Calculated properties

formula; case; method; remark; trap level Et(+2/+1) measured from EV of the WS2 monolayer [eV]; trap level Et(+1/0) measured from EV of the WS2 monolayer [eV]
an S vacancy with added 2 H near the interface of amorphous HfO2 on monolayer WS2; 1.5 Å into the monolayer WS2 from interface 1; TASK; "one site in one model; the passivant doesn't stay bonded at the defect; its depth differs with its charge; the same calculation in HSE06 missed its lab check"; 1.28; 1.45